Simulation summary

r2SCAN ΔSCF on r2SCAN+rVV10 geometries run on bare TiN(100) surface, C atom (bonded to 3 H and C; one of 2 alike) of intact adsorbed iPrOH, adsorbed at a surface density of 0.86 × 10¹⁴ per cm² (remark: not checked against measurements) finished: initial-state part of the C 1s shift (relative to C bonded to 3 H and C in gaseous iPrOH, after adding the adsorbate-free surface's work function) = 0.54 eV
r2SCAN ΔSCF on r2SCAN+rVV10 geometries run on H/Ru(0001) (1 ML, fcc hollow), C atom (in C5H9N2, which has no bond to the surface; bonded to 3 H and N; one of 2 alike) of reacted 1,3-dimethylimidazol-2-ylidene (turned into C5H9N2 (with H from the slab, with no bond to the surface)), adsorbed at a surface density of 0.99 × 10¹⁴ per cm² (remark: not checked against measurements; other products may be lower) finished: initial-state part of the C 1s shift (relative to C bonded to 3 H and N in gaseous IMe, after adding the adsorbate-free surface's work function) = 2.69 eV
r2SCAN ΔSCF on r2SCAN+rVV10 geometries run on amorphous Al2O3 with 7.2 F per nm², C atom (bonded to 2 O and C) of intact adsorbed acetic acid, coverage 0.90 per nm² (remark: not checked against measurements; one small patch, and a learned potential made the glass; the surface is metastable, as it has a lower form) finished: initial-state part of the C 1s shift (relative to C bonded to 2 O and C in gaseous AcOH) = 2.79 eV
r2SCAN ΔSCF on r2SCAN+rVV10 geometries run on pristine copper (111) substrate, C atom (bonded to H, 2 C and Ru; one of 4 alike) of intact adsorbed tricarbonyl(1,3-cyclohexadiene)ruthenium, adsorbed at a surface density of 1.14 × 10¹⁴ per cm² (remark: not checked against measurements; at best metastable, as a reacted form is lower) finished: initial-state part of the C 1s shift (relative to C bonded to H, 2 C and Ru in gaseous Ru(chd)(CO)3, 1.43, 1.51 and 2.22 Å from its heavy neighbours, after adding the adsorbate-free surface's work function) = 1.35 eV